First-principles data

Mg₂Cd₃HgSe₆ (P3m1, trigonal)
functional: GGA-PBEsol
Θ_D (elastic): 186.1 K

NbNi2 (Immm)
functional: AM05
mean atomic volume: 12.6 Å3/atom

KSr₂O₆I (R3̄, rhombohedral), (112̄0)-plane biaxial strain: +0.75%
functional: r2SCAN+D3(BJ)
calculated min. direct gap: 3.881 eV

MgAgGaTe₃ (Cm, monoclinic)
functional: PET-MAD-S 1.6 (machine-learned potential)
bulk modulus B_0: 41 GPa

AlTaO4 (P2/c), on the lattice of AlVO4
functional: HSE06
calculated min. direct gap: 5.609 eV

Na₂ZnGeSe₄ (Pc, monoclinic)
functional: r²SCAN
remark: doubtful
hole effective mass (harmonic mean over directions): 0.678 m₀

CaMg2CdO4 (Cmmm)
functional: HSE06
ΔH_mix relative to CaMg₃O₄ (Cmmm) and CaCd₃O₄ (Cmmm): 92.99 meV atom⁻¹
hole effective mass (harmonic mean over directions): 0.892 m₀

half-Heusler TiPtGe (F4̄3m, cubic)
functional: vdW-DF-C09
mean atomic volume: 17.5 Å3/atom

Ag₂ZnGeTe₄ (I4̄2m, tetragonal)
functional: GGA-PBEsol
bulk modulus B_0: 49 GPa

Ti (P6/mmm, hexagonal), ε = +2.4% along [11̄00], all other strain components zero
functional: GGA-PBEsol
minimum optical phonon frequency ω_min at the Γ point (imaginary modes negative): 128.9 cm-1

ordered Ga₀.₇₅Al₀.₂₅As (P3m1, trigonal)
functional: optB86b-vdW
heat of formation: -0.34 eV/atom

CaCu₂SiSe₄ (I4̄2m, tetragonal)
functional: PBEsol+U+D4
hole effective mass (harmonic mean over directions): 0.693 m₀
Voigt–Reuss–Hill shear modulus: 7.77 GPa
E_VRH: 22.11 GPa
elastic stiffness constant C11: 95.66 GPa
elastic stiffness constant C12: 70.10 GPa

Mg₇S₂Se₃Te₂ (R3m, rhombohedral)
functional: r²SCAN
mean atomic volume: 27.2 Å3/atom

CsKO₂Cl (Cm, monoclinic), in the CsRbO₂Cl lattice
functional: HSEsol+SOC
calculated bandgap energy: 0.00 eV

Pb₃ZnSe₄ (Amm2, orthorhombic)
functional: vdW-DF2
heat of formation: -0.57 eV/atom

NiIn₂ (Fm3̄m, cubic), in the PdIn₂ lattice
functional: LDA
mean density of states in a window of roughly ±0.2 eV centred on E_F: 0.473 states/eV per atom
mean magnitude of the group velocity on the Fermi surface: 9.197 10⁵ m/s
maximum local spin moment: 0.000 μ_B